Calculated properties

Compound; Space group; Method; Average volume per atom [A^3/atom]
TiCu2Al3; Pm, no. 6; LDA; 13.7